First-principles data

Within mBEEF, rhombohedral indium molybdenum tungsten nitride (In₂MoWN₆) (R3, No. 146) is found to have a direction-averaged hole mass m_h (harmonic mean) of 0.909 m_e and a 50th-percentile optical transition energy of 4.185 eV. tetragonal BeHgSi₂As₄ (I4̄, No. 82) was studied in r2SCAN, where its direction-averaged hole mass m_h (harmonic mean) equals 0.191 m_e. Within HSE06, corundum-type In₂O₃ (remark: doubtful) is found to have a direction-averaged hole mass m_h (harmonic mean) of 1.437 m_e. monoclinic cesium rhodium fluoride (Cs₃RhF₆) (C2/m, No. 12) (ε_[010] = -1%, uniaxial) was studied in PBEsol (remark: doubtful), where its direction-averaged hole mass m_h (harmonic mean) equals 9.091 m_e. monoclinic C₄H₁₀ (P2₁/c, No. 14) ((001) biaxial strain, ε = -3.6%) was studied in r²SCAN+D3(BJ) (remark: doubtful), where its direction-averaged hole mass m_h (harmonic mean) equals 2.918 m_e. Within PBEsol, tetragonal barium indium oxide (Ba₃In₂O₆) (I4/mmm, No. 139) (ε_[100] = -1.5%, uniaxial) is found to have a direction-averaged hole mass m_h (harmonic mean) of 0.954 m_e, an elastic strain energy of 0.709 meV per atom and a σ (uniaxial, tension positive) of -0.794 GPa. monoclinic ZnMg₂S₂Se (C2, No. 5) was studied in r2SCAN, where its direction-averaged hole mass m_h (harmonic mean) equals 0.496 m_e. Within LMBJ, 2H-GaP (sheared by +1.12% between the [11̄00] and [112̄0] axes) is found to have a direction-averaged hole mass m_h (harmonic mean) of 0.368 m_e. Measurements on unstrained GaP (sphalerite, F-43m) find a hole mass of 0.67 m_e. Within r2SCAN, Ba2SrCl6 (P-62m) is found to have a direction-averaged hole mass m_h (harmonic mean) of 1.283 m_e, a modulus of rigidity (Hill average) of 18.09 GPa, a Hill-averaged Young's modulus of 47.06 GPa, a C11 of 64.49 GPa and a C12 of 31.95 GPa. Within PBEsol, rhombohedral strontium palladium bismuth oxide (SrPdBi₂O₆) (R3, No. 146) (remark: doubtful: two programs disagree under PBEsol) is found to have a direction-averaged hole mass m_h (harmonic mean) of 3.539 m_e. tetragonal Ga₂S₂Te (I4₁md, No. 109) was studied in LAK, where its direction-averaged hole mass m_h (harmonic mean) equals 1.700 m_e. A 2D sheet of Ge₂Bi₂S₅ (lattice fixed to that of Ge₂Bi₂Se₅) was studied in r2SCAN, where its direction-averaged hole mass m_h (harmonic mean) equals 0.944 m_e. trigonal zirconium tin platinum sulfide (ZrSnPtS₆) (P3m1, No. 156) (under biaxial strain of +1% in the (0001) plane, other dimensions fixed) was studied in r²SCAN+D3(BJ), where its direction-averaged hole mass m_h (harmonic mean) equals 1.551 m_e, its elastic strain energy equals 2.499 meV per atom and its mean in-plane normal stress in the tension-positive convention equals 1.937 GPa. Within LDA (VWN), trigonal GeBi₂Sb₂Te₇ (P3̄m1, No. 164) is found to have a direction-averaged hole mass m_h (harmonic mean) of 0.113 m_e. Al6GaP4As3 (R3m) (-1.6% biaxial strain in the (0001) plane) was studied in r2SCAN, where its direction-averaged hole mass m_h (harmonic mean) equals 0.317 m_e, its elastic strain energy equals 6.827 meV per atom and its mean in-plane normal stress in the tension-positive convention equals -3.231 GPa. Within r²SCAN+rVV10, rhombohedral Pb₃CdS₂Se₂ (R3m, No. 160) is found to have a direction-averaged hole mass m_h (harmonic mean) of 0.308 m_e. Within GLLB-SC, tetragonal magnesium tin sulfide (Mg₂SnS₄) (I4̄2m, No. 121) is found to have a direction-averaged hole mass m_h (harmonic mean) of 0.888 m_e. Within PBEsol, tetragonal Nb₄Ir₄Ga₂BiSb (I4̄, No. 82) (sheared by +2.25% between the [110] and [001] axes) is found to have a direction-averaged hole mass m_h (harmonic mean) of 0.403 m_e, an elastic strain energy of 2.323 meV per atom and a shear component of the stress tensor of 1.745 GPa. monoclinic C₅FeSe₅ (C2/c, No. 15) (under biaxial strain of +2% in the (100) plane, other dimensions fixed) was studied in rVV10, where its direction-averaged hole mass m_h (harmonic mean) equals 1.117 m_e, its elastic strain energy equals 1.401 meV per atom and its mean in-plane normal stress in the tension-positive convention equals 0.448 GPa. Within BEEF-vdW, rhombohedral nickel chromium tin oxide (NiCr₂SnO₆) (R3, No. 146) (remark: doubtful) is found to have a direction-averaged hole mass m_h (harmonic mean) of 3.290 m_e. Within PBEsol, trigonal Cd₂Mg₆S₅Te₃ (P3m1, No. 156) ((0001) biaxial strain, ε = +1%) is found to have a direction-averaged hole mass m_h (harmonic mean) of 0.335 m_e, an elastic strain energy of 1.227 meV per atom and a mean in-plane normal stress in the tension-positive convention of 0.786 GPa. Within LDA, orthorhombic CI₃F (Pnma, No. 62) (at a pressure of 3 GPa) (remark: doubtful) is found to have a direction-averaged hole mass m_h (harmonic mean) of 0.942 m_e. tetragonal BaSrYVO₆ (I4̄, No. 82) was studied in PBEsol (remark: doubtful: two programs disagree under PBEsol), where its direction-averaged hole mass m_h (harmonic mean) equals 2.300 m_e. monoclinic Al₂Se₃S₂ (Cm, No. 8) was studied in PBEsol, where its direction-averaged hole mass m_h (harmonic mean) equals 2.633 m_e. Within mBJ, Ta2O5 (Pbam) (-2% uniaxial strain along [100]) (remark: doubtful) is found to have a direction-averaged hole mass m_h (harmonic mean) of 5.091 m_e. Within rev-vdW-DF2, CO₂-III (at a pressure of 6 GPa) is found to have a direction-averaged hole mass m_h (harmonic mean) of 2.078 m_e. rhombohedral copper niobium vanadium oxide (Cu₂NbVO₆) (R3, No. 146) (ε_[0001] = -3%, uniaxial) was studied in mBJ (remark: doubtful), where its direction-averaged hole mass m_h (harmonic mean) equals 4.227 m_e. Within TASK, triclinic Ag₂Zn₂AlGaSe₆ (P1, No. 1) is found to have a direction-averaged hole mass m_h (harmonic mean) of 0.949 m_e. monoclinic C₂CdN₂Se₂ (P2₁/c, No. 14) was studied in rVV10, where its direction-averaged hole mass m_h (harmonic mean) equals 1.219 m_e and its highest zone-center phonon frequency of the computed cell equals 2102 cm-1. Within PBEsol, rhombohedral MgPb₃Se₂Te₂ (R3m, No. 160) is found to have a direction-averaged hole mass m_h (harmonic mean) of 0.145 m_e. monoclinic Lu₂OS₂ (P2₁/c, No. 14) (at a pressure of 2.5 GPa) was studied in r2SCAN, where its direction-averaged hole mass m_h (harmonic mean) equals 0.737 m_e. Within SOGGA11, tetragonal CaTiO₃ (ε_[110] = -1.5%, uniaxial) (remark: doubtful) is found to have a direction-averaged hole mass m_h (harmonic mean) of 1.974 m_e.